r²SCAN with HSE06 band edges predicts that germanium at the arsenic position (Ge_As) in anti-bixbyite As2Mg3 (Wyckoff 8a (0, 0, 0), at the chemical potential limit that most favors the defect) has a formation energy E_f of the defect with charge +2 for a Fermi level at the top of the valence band of 1.30 eV, a formation energy E_f of the defect with charge +1 for a Fermi level at the top of the valence band of 1.00 eV, a formation energy E_f of the defect with charge 0 for a Fermi level at the top of the valence band of 1.24 eV and a formation energy E_f of the defect with charge -1 for a Fermi level at the top of the valence band of 2.08 eV. hybrid DFT (HSE06) gives W on Hf's site next to a vacancy of Hf in monoclinic HfO2 (space group P21/c) (remark: W_Hf–v_Hf can rearrange into a lower defect) a (3-/2-) thermodynamic transition level above the valence band edge of 3.94 eV and a (3-/2-) thermodynamic transition level below the conduction band edge of 1.75 eV. r²SCAN with HSE06 band edges gives Sb vacancy in Sr2ScSbO6 (space group P21/c) (remark: further charges may be stable) an unpaired-spin count for q = +3 of 0.00, an unpaired-spin count for q = -1 of 0.00, an unpaired-spin count for q = -4 of 1 and an unpaired-spin count for q = -5 of 0.00. hybrid DFT (HSE06) predicts that the (10-11) surface of alpha-Sr3(PO4)2 (space group R-3m) (ending in half a plane of Sr over Sr and O, from the bulk band edges) has an ionization potential (IP) of 5.56 eV. DFT (r2SCAN) gives the (10-10) surface of Ga3Pt2 (space group P-3m1, No. 164) (PtGa termination above PtGa and, on the other side, Ga termination above PtGa) an average surface formation energy of 1.11 J/m^2 and a mean direction-averaged surface stress (tensile positive) of 1.5 N/m. r²SCAN+rVV10 with HSE06 band edges gives indium on the copper site (In_Cu) in Cu2In2STe3 (space group C2, No. 5) (Δμ at the growth limit of lowest defect ΔH_f) (remark: further charges may be stable) a formation energy E_f of the defect with charge +2 for a Fermi level at the top of the valence band of -0.06 eV and a formation energy E_f of the defect with charge 0 for a Fermi level at the top of the valence band of 1.56 eV. r²SCAN+rVV10 with HSE06 band edges gives S on Mo's site in MoSeS (space group P-3m1) (remark: further charges may be stable) a (-/0) thermodynamic transition level above the valence band edge of 0.70 eV, a (-/0) thermodynamic transition level below the conduction band edge of 0.56 eV, a (2-/-) thermodynamic transition level above the valence band edge of 1.23 eV and a (2-/-) thermodynamic transition level below the conduction band edge of 0.04 eV. hybrid DFT (HSE06) predicts that europium at the barium position (Eu_Ba) in tetragonal BaO3Ti (space group P4mm, No. 99) (remark: By its imaginary polar vibration the perfect crystal would distort at 0 K, and these numbers are for the undistorted form) has a (0/+) thermodynamic transition level above the valence band edge of 2.37 eV and a (0/+) thermodynamic transition level below the conduction band edge of 0.98 eV.